Calculated properties

Task: estimate the r2SCAN+rVV10 result for K2NiAs2 (Cmcm).
Answer: formation energy -0.5 eV per atom

Task: estimate the r2SCAN+rVV10 result for 3R-MoS₂.
Answer: formation energy -1.0 eV per atom
As measured, MoS2 (2H, P63/mmc) has a formation enthalpy of -276.14 kJ/mol (298 K).

Task: estimate the r2SCAN+rVV10 result for Li2Al2SeSCl4 (P2/c).
Answer: formation energy -1.7 eV per atom

Task: estimate the rev-vdW-DF2 result for TlPaOBr₄ (No. 12).
Answer: formation energy -1.8 eV per atom

Task: estimate the HSEsol result for CdGa₂SiN₄ (No. 82).
Answer: formation energy -0.6 eV per atom

Q: What does r²SCAN give for Hg₃Ga₆S₁₁ (No. 1)?
A: The formation energy is -0.6 eV per atom.

Q: What does r²SCAN give for CsTiF₄ (No. 63)?
A: The formation energy is -3.5 eV per atom.

Task: estimate the r²SCAN result for Li3SiBO5 (P1).
Answer: formation energy -2.6 eV per atom

Task: estimate the optB86b-vdW result for ReSeI (No. 119).
Answer: formation energy 0.1 eV per atom

Q: What does r2SCAN+rVV10 give for Li2MgBr4 (Cmmm)?
A: The formation energy is -1.7 eV per atom.

Q: What does r²SCAN give for Sm₂Ru₂O₇ pyrochlore?
A: The formation energy is -2.4 eV per atom.

Task: estimate the r²SCAN result for RbAgUS₃ (No. 63).
Answer: formation energy -1.4 eV per atom

Task: estimate the HSE06 result for ordered Sr₀.₅Ca₀.₅CO₃ (No. 148).
Answer: formation energy -2.3 eV per atom

Task: estimate the r2SCAN+rVV10 result for Sr₂GeWO₆ (No. 146).
Answer: formation energy -2.6 eV per atom

Q: What does r2SCAN+rVV10 give for Tl₃CdSbO₅ (No. 2)?
A: The formation energy is -1.2 eV per atom.

Task: estimate the r²SCAN result for cubic Cs₂NaFeCl₆.
Answer: formation energy -1.8 eV per atom

Q: What does r²SCAN give for NaBeBr3 (C2)?
A: The formation energy is -1.4 eV per atom.

Task: estimate the r2SCAN+rVV10 result for Ag₂PdCl₆ (No. 148).
Answer: formation energy -0.7 eV per atom

Task: estimate the r²SCAN result for Ta10Mo2Ni7 (Cmmm).
Answer: formation energy -0.2 eV per atom

Task: estimate the HSEsol result for antifluorite Be₂Si.
Answer: formation energy 0.2 eV per atom

Task: estimate the r²SCAN result for MnSn₃S₄ (No. 31).
Answer: formation energy -0.6 eV per atom

Task: estimate the r²SCAN result for CsLiCu₂Se₃ (No. 131).
Answer: formation energy -0.7 eV per atom

Task: estimate the r²SCAN result for Ba2CaZr2O7 (Cc).
Answer: formation energy -3.5 eV per atom

Task: estimate the r2SCAN+rVV10 result for K₂CuCl₃ (No. 62).
Answer: formation energy -1.7 eV per atom

Q: What does r²SCAN give for TaSbO₄F₂ (No. 46)?
A: The formation energy is -2.5 eV per atom.

Task: estimate the r²SCAN result for SrCaBiH (No. 129).
Answer: formation energy -1.0 eV per atom

Q: What does r²SCAN give for Lu₂HfRe₅Al (No. 12)?
A: The formation energy is -0.4 eV per atom.

Q: What does r²SCAN give for SrPd2Hg (Fm-3m)?
A: The formation energy is -0.4 eV per atom.

Q: What does r2SCAN+rVV10 give for Ag₂S₄O₁₃ (No. 5)?
A: The formation energy is -1.1 eV per atom.

Task: estimate the r²SCAN result for Hf₂Pd₂AlBi (No. 122).
Answer: formation energy -0.6 eV per atom

Q: What does r2SCAN+rVV10 give for LiAg₂SI (No. 42)?
A: The formation energy is -0.6 eV per atom.

Q: What does r2SCAN+rVV10 give for Li3PaSe4 (P2/c)?
A: The formation energy is -1.5 eV per atom.